MnFeGa (I4mm), neutral Fe-on-Mn antisite, 27-atom cell by GGA-PBEsol (remark: doubtful) -> largest atomic spin magnetic moment 1.241 Bohr magnetons
BaPt3Ni2 (P6/mmm), neutral Ba vacancy, 36-atom cell, from the pure elements by SOGGA11 (remark: doubtful: it includes the strain energy of another functional's geometry) -> defect formation energy 4.26 eV